Computed values

At the rev-vdW-DF2 level, NH<sub>2</sub>NH on Cu(111) shows a shortest N-Cu distance (adsorbate N, surface Cu) of 2.00 Å, a d(N–H) in the adsorbate of 1.03 Å and an intramolecular N–N bond length of the adsorbed species of 1.45 Å.
According to r2SCAN+rVV10, NH<sub>2</sub> on clean Cu<sub>2</sub>O(111) (molecularly adsorbed at 0.81 per nm²) (remark: distant slab atoms move, so it may depend on the cell's size; the surface is metastable, as it has a lower form) has a shortest adsorbate–surface N–Cu distance of 1.85 Å and a largest change in N-H bond length on adsorption of -0.011 Å.